Calculated properties

[HSE06] Cu2ZnSnS4 [I-42m], Ni on Sn's site: (−/2−) level relative to the valence band maximum = 0.65 eV, (−/2−) level's depth below the conduction band minimum = 0.51 eV
[r2SCAN] intermetallic Sr8PdIn2 [C2/m, monoclinic]: abs(CQ) for In = 144 MHz, highest nuclear quadrupole resonance frequency of indium = 23.0 MHz
[r2SCAN] magnesium rhodium germanide Mg2RhGe [P63/mmc, hexagonal]: luminous transmittance of a 10 nm thick film = 29 %
[HSE06 + SOC] SrB2C2 [I4/mcm, tetragonal]: undoped Seebeck coefficient α at 600 K (scattering rate ∝ DOS) = -231 μV K⁻¹, undoped Seebeck coefficient α at 900 K (scattering rate ∝ DOS) = -243 μV K⁻¹